DFT results

Q: What does rev-vdW-DF2 give for the reaction NbF5* → NbF4* + F* on Si-terminated NbSi2(10-12) precovered with 7.8 Cl per nm² (1.53 nm² cell) (remark: the layer has a lower arrangement that the search missed; the surface itself rearranges; counts from the reactant's rearranged layer)?
A: The Nb-F distance in the transition state (breaking bond) is 2.75 Å, the magnitude of the transition state's imaginary frequency (rigid slab) is 49 cm-1, the net Bader charge on the adsorbate in the transition state is -0.40 e and the zero-point correction to the forward barrier is 0.01 eV.